When ZnF2 (rutile, P42/mnm) is measured, the refractive index is 1.497 (single crystal).
Task: estimate the r²SCAN shifted to the HSE06 gap result for α-PbO2-type zinc fluoride.
Answer: long-wavelength limit of the optical refractive index n∞ 1.51, ion-clamped dielectric constant 2.28, real part of the complex refractive index at 589 nm 1.52, optical birefringence (λ → ∞) 0.013, birefringence at 589 nm 0.013 and constringence 87

Task: estimate the DFT-r2SCAN result for potassium palladium selenide (K₂PdSe₂) in Immm.
Answer: r2SCAN gap without SOC 1.05 eV

Q: What does r²SCAN+rVV10 give for yttrium rhodium antimonide (Y₆RhSb₂) in P6̄2m?
A: The electric field gradient (EFG) Vzz at rhodium nuclei is 10.9 ×10²¹ V/m², the quadrupole asymmetry parameter for rhodium is 0.00, the electric field gradient (EFG) Vzz at antimony nuclei is -2.83 ×10²¹ V/m², the quadrupole asymmetry parameter for antimony is 0.00, the Sb quadrupolar coupling constant CQ (absolute value) is 37.1 MHz and the maximum antimony nuclear quadrupole resonance (NQR) frequency is 11.1 MHz.

Q: What does r²SCAN+rVV10 give for C8H10N4NiO6 in P21/c?
A: The nearest-neighbour bond length d(Ni–N) is 2.04 Å.